Calculated properties

trigonal La₃YS₆ in P3m1 was studied in r2SCAN+D3(BJ), where its relative permittivity εr (electronic contribution, averaged over directions) equals 6.257, its direction-averaged n(0) equals 2.501 and its linear birefringence (e-ray index minus o-ray index) equals -0.040.
rhombohedral ordered ReS₀.₅Se₀.₅Te in R3m was studied in rVV10, where its E_f equals 0.1 eV atom⁻¹.